Calculated properties

compound, symmetry, functional, birefringence magnitude, refractive index n, experimental value
wolframite-type scandium orthotantalate, -, "HSE06, of the electrons alone, at long wavelengths", 0.091, 2.078, -
orthorhombic Bi24O33(AsO4)2, "P222, #16", "r²SCAN, of the electrons alone, at long wavelengths", 0.048, 2.345, -
monoclinic Cu2MoO5, "C2/m, #12", "HSE06, on the structure from r²SCAN, of the electrons alone, at long wavelengths", 0.169, 2.013, -
Ruddlesden-Popper Ba2ZrO4, -, "r²SCANh, of the electrons alone, at long wavelengths", 0.029, 1.994, -
mullite-type Bi2Al4O9, -, "r²SCAN0, of the electrons alone, at long wavelengths", 0.076, 1.908, -
Bi2ZnB2O7, Pba2, "r²SCAN, of the electrons alone, at long wavelengths", 0.069, 2.067, -
rhombohedral NaLuO2, "R-3m, #166", "r²SCANh, of the electrons alone, at long wavelengths", 0.193, 1.814, -
tetragonal Ag2TeF6, "P4_2/mnm, #136", "r²SCAN0, of the electrons alone, at long wavelengths", 0.031, 1.630, -
triclinic Ba3Ga4O9, "P-1, #2", "PBE0, of the electrons alone, at long wavelengths", 0.014, 1.751, -
orthorhombic ZnInAlO4, "Cmcm, #63", "r²SCANh, of the electrons alone, at long wavelengths", 0.032, 1.875, -
cubic CaY2O4, "Fd-3m, #227", "PBE0, of the electrons alone, at long wavelengths", 0.000, 1.811, -
orthorhombic triiron tetraoxide, "Cmcm, #63", "HSE06, on the structure from r²SCAN+U, of the electrons alone, at long wavelengths", 0.378, 2.665, "Fe3O4 (inverse spinel, Fd-3m): refractive index = 2.42"
cubic Mg3FeO4, "Pm-3m, #221", "HSE06, on the structure from r²SCAN+U, of the electrons alone, at long wavelengths", 0.004, 1.860, -
rhombohedral ordered Ga0.5Al0.5Sb, "R3m, #160", "HSE06+D3, of the electrons alone, at long wavelengths", 0.016, 3.374, -
orthorhombic BaLu2Te4, "Pnma, #62", "r²SCAN, of the electrons alone, at long wavelengths", 0.093, 2.748, -
orthorhombic Sr3Fe2O5, "Immm, #71", "HSE06, on the structure from r²SCAN, of the electrons alone, at long wavelengths", 0.238, 2.104, -
gadolinium zirconate pyrochlore, -, "HSE06, on the structure from r²SCAN, of the electrons alone, at long wavelengths", 0.000, 2.047, -
CaGe4O9, C2, "r²SCANh, of the electrons alone, at long wavelengths", 0.028, 1.774, -
trigonal calcium pyroniobate, "P-31m, #162", "r²SCAN, of the electrons alone, at long wavelengths", 0.065, 1.683, "Ca2Nb2O7 (P21): refractive index = 2.16 (single crystal, middle principal value)"
tetragonal Zn3MnS4, "I-42m, #121", "HSE06, on the structure from r²SCAN, of the electrons alone, at long wavelengths", 0.000, 2.259, -
monoclinic SnNbO4, "Cm, #8", "HSEsol, of the electrons alone, at long wavelengths", 0.036, 2.304, -
Bi24Sb2O41, P222, "r²SCAN, of the electrons alone, at long wavelengths", 0.049, 2.364, -
orthorhombic Y2W3O12, Pbcn, "HSE06, of the electrons alone, at long wavelengths", 0.016, 1.595, -
La2SiO5, P21/c, "PBE0, of the electrons alone, at long wavelengths", 0.035, 1.848, "refractive index = 1.875 (at 589 nm, greatest principal value)"